compound  system  functional  remark  result
reaction Cu(hfac)(vtms)* → Cu(vtms)* + hfac* on Al-terminated θ-CuAl2(001) precovered with 1.6 CH3CH(CH2)CH3 per nm²  1.83 nm² cell, hfac: hexafluoroacetylacetonate, vtms: vinyltrimethylsilane, SiC5H12  rev-vdW-DF2  the layer has a lower arrangement that the search missed  Cu-O distance in the transition state (breaking bond) 2.83 Å; magnitude of the transition state's imaginary frequency (rigid slab) 48 cm-1; net Bader charge on the adsorbate in the transition state -2.80 e; zero-point correction to the forward barrier -0.02 eV
β-Si3N4(0001) bearing 6.0 NH2 groups and 6.0 NH groups per nm²  reaction N-Zr(NEtMe)3* + NH3 → N-Zr(NH2)(NEtMe)2* + HNEtMe (co-reactant's ligand exchange; following N-H* + Zr(NEtMe)4 → N-Zr(NEtMe)3* + HNEtMe; the grafted Zr is bonded to one NH and one NH2 of the surface), in-plane supercell area 1.50 nm²  transition-state theory on HSE06-D3(BJ)//r2SCAN+rVV10  r2SCAN+rVV10 missed its lab check on barriers  log10 of the rate constant of crossing the barrier in s⁻¹ (from the adsorbed state, 300 °C) 5.9; log10 of the rate constant of crossing the barrier in s⁻¹ (from the adsorbed state, 400 °C) 7.0